First-principles data

Compound  Case  Theory  Remark  Gibbs free energy change from the separated reactants to the product complex at 25 °C [kJ/mol]
the aqueous cleavage of the Si-N bond of Si(NHSiH3)3-NH2 (a cluster model of silicon nitride) by H3PO4  3 further explicit waters, etchant at 1 mol/L, associative path  ωB97M-V/C-PCM//B3LYP-D4  this method missed its lab check  -71.7